Within r²SCAN, CuSeO4 (P21/m) is found to have an average electron effective mass of 8.80 m_0.
Within r²SCAN, Li2Ag3OsO6 (C2/m) is found to have an average electron effective mass of 0.92 m_0.
Within r²SCAN+rVV10, Np3O8F2 (P-1) is found to have an average electron effective mass of 9.90 m_0.
Tl3NbSe3S (R3m) was studied in r²SCAN+rVV10, where its average electron effective mass equals 1.40 m_0.
Within HSE06 + SOC, BaCuN (C2/c) is found to have an average electron effective mass of 0.31 m_0.
PSeBr (P21/c) was studied in r²SCAN+rVV10, where its average electron effective mass equals 1.10 m_0.
LaH(CN2) (P21/m) was studied in r²SCAN, where its average electron effective mass equals 1.80 m_0.
Rb5NaF6 (C2/m) was studied in r²SCAN, where its average electron effective mass equals 0.50 m_0.
Tl3Zn2VF9 (P-3m1) was studied in r²SCAN+U, where its average electron effective mass equals 0.49 m_0.
Within r²SCAN+rVV10, AgCu2Cl6 (P-1) is found to have an average electron effective mass of 1.40 m_0.
Within r²SCAN, Rb3LiPb4 (Cmcm) is found to have an average electron effective mass of 0.31 m_0.
KCaRhH6 (F-43m) was studied in r²SCAN, where its average electron effective mass equals 0.60 m_0.
LiCa2PuTe4 (P2/m) was studied in r²SCAN+rVV10, where its average electron effective mass equals 8.80 m_0.
Within r²SCAN+U+rVV10, Li4VI6F (Cm) is found to have an average electron effective mass of 15.00 m_0.
SrMnInCl5 (C2/c) was studied in r²SCAN+U+rVV10, where its average electron effective mass equals 1.90 m_0.
Within r²SCAN+U, calcium manganese oxide (CaMnO3) (Imma) is found to have an average electron effective mass of 0.52 m_0.